Computed values

crystal; space group; method; energy of mixing ΔE_mix (reference states: Ga2AlTe3 and In2AlTe3, both in space group C2/m) [meV per atom]
monoclinic InGa3Al2Te6; #8; HSE06+D3; 0.218